Computed values

HSE06 gives a Lu-for-Hf substitution neighboring a Ta-for-Hf substitution in monoclinic hafnium oxide (P2₁/c, monoclinic) an E_bind for Lu_Hf× + Ta_Hf• → (Lu_Hf–Ta_Hf)• (positive if bound) of 0.10 eV, an E_bind for Lu_Hf′ + Ta_Hf• → (Lu_Hf–Ta_Hf)× (positive if bound) of 0.30 eV, an E_bind for Lu_Hf′ + Ta_Hf× → (Lu_Hf–Ta_Hf)′ (positive if bound) of 0.07 eV and an E_bind for Lu_Hf′ + Ta_Hf′ → (Lu_Hf–Ta_Hf)′′ (positive if bound) of -0.14 eV.